First-principles data

orthorhombic hafnium oxide (space group Pca2_1, #29), substitutional Ti on the Hf site, charge -2, spin 1, about C1 symmetry; DFT-HSE06 (remark: the electron may be partly the host's own); net unpaired spin on all hafnium atoms combined: 0.09 electrons; net unpaired spin on all oxygen atoms combined: 0.25 electrons; net unpaired spin on all titanium atoms combined: 1.66 electrons